| formula | system | method | remark | result |
|---|---|---|---|---|
| bare Ge(100) in the p(2×2) buckled-dimer reconstruction | Si atom (in I2Si; bonded to 2 I, and to Ge of the surface) of reacted SiI4 (split into I2Si (on Ge) and 2 × I (on Ge)), coverage 0.78 per nm² | r2SCAN ΔSCF on r2SCAN+rVV10 geometries | its lab check passed, but had no case like this; other products may be lower | core-level Si 2p3/2 binding energy (from the vacuum level of the adsorbate-free surface, calibrated to one measured line) 105.26 eV |
| clean (0001) surface of β-Si3N4 | surface Si atom (bonded to 3 N, and to O of the adsorbate; 0.3 Å below the adsorbate-free surface's top heavy atom; Si-N 1.69 to 1.72 Å, Si-adsorbate O 1.74 Å) beside reacted dicobalt hexacarbonyl tert-butylacetylene (split into C12H9Co2O6 (on N and Si) and H (on N)), coverage 0.67 per nm² | r2SCAN ΔSCF on r2SCAN+rVV10 geometries | its lab check passed, but had no case like this; the surface is metastable, as it has a lower form; other products may be lower | core-level Si 2p3/2 binding energy (from the vacuum level of the adsorbate-free surface, calibrated to one measured line) 107.74 eV; core-level Si 2p3/2 binding-energy shift (relative to the substrate's own line) 0.94 eV; initial-state part of the Si 2p3/2 shift (relative to the substrate's own line) 1.01 eV; final-state (screening) part of the Si 2p3/2 shift (relative to the substrate's own line) -0.07 eV |
| Si(111)-2×2 with adatoms plus rest atoms, clean | surface Si atom (bonded to 2 Si, and to O of the adsorbate; 0.3 Å above the adsorbate-free surface's top heavy atom) beside intact adsorbed acetic acid, coverage 0.65 per nm² | PBEsol ΔSCF on r2SCAN+rVV10 geometries | the real surface's full reconstruction is left out; at best metastable, as a reacted form is lower; a bond of the surface opens | core-level Si 2p3/2 binding energy (from the vacuum level of the adsorbate-free surface, calibrated to one measured line) 104.75 eV; core-level Si 2p3/2 binding-energy shift (relative to the substrate's own line) 0.52 eV |
| amorphous SiO2 surface at a coverage of 4.1 OH per nm² | Si atom (in C2H8NSi; bonded to 2 H and N, and to O of the surface) of the adsorbed product of the step O-SiH2(NEt2)* → O-SiH2(NHEt)* + CH2=CH2 (earlier: SiH2(NEt2)2 binds at O-H and loses NEt2 as HNEt2), coverage 0.69 per nm² | r2SCAN ΔSCF on r2SCAN+rVV10 geometries | its lab check passed, but had no case like this; one small patch, and a learned potential made the glass; the surface is metastable, as it has a lower form; the product may have lower forms | core-level Si 2p3/2 binding energy (from the vacuum level of the adsorbate-free surface, calibrated to one measured line) 107.54 eV; core-level Si 2p3/2 binding-energy shift (relative to the substrate's own line) -1.32 eV; initial-state part of the Si 2p3/2 shift (relative to the substrate's own line) -1.38 eV; final-state (screening) part of the Si 2p3/2 shift (relative to the substrate's own line) 0.06 eV |